| Compound | System | Theory | Remark | out-of-plane IR intensity per cell [km/mol] |
|---|---|---|---|---|
| H-passivated Si(110) surface with one H bonded to each top-layer Si | band of the antisymmetric Si-C stretch of CH3 bonded to Si (mixed with the rock of CH3 bonded to Si; one mode per cell) at the reacting site after the step Si-H* + SiMe3(NMe2) → Si-SiMe3* + HNMe2, 1.3 nm² cell | DFT-PBEsol | not checked against measurements; the product may have lower forms | 0.0 |
| SiO2(101) (α-cristobalite, 4.9 single silanols/nm²) | band of the Hf-O stretch of OH bonded to Hf (the 3rd highest in wavenumber of 3 such; 2 modes per cell) at the reacting site before the step Hf-O-H* + SiCl4 → Hf-O-SiCl3* + HCl (earlier: HfCl4 binds at O-H and loses Cl as HCl, then H2O replaces the grafted group's Cl with OH, releasing HCl (three times)), 1.6 nm² cell | r2SCAN+rVV10 | not checked against measurements | 14 |